Calculated properties

| Formula | System | Method | Remark | log10 of the Mo(110)/AlN uptake rate ratio at 250 °C |
|---|---|---|---|---|
| bare Mo(110) versus AlN(0001), with NH2 on three in four of the top Al atoms and NH3 on the rest | initial uptake of MoCl5 after the inhibitor butylphosphonic acid (100 Pa; a layer with a one-molecule gap in each cell wherever it stays), under 10 Pa of precursor | transition-state theory on r2SCAN+rVV10 (no better than guessing on published processes) | this method missed its lab check on sticking probabilities; first steps on ideal surfaces, not a film's selectivity; this approach missed its lab check on selectivity | 3.2 |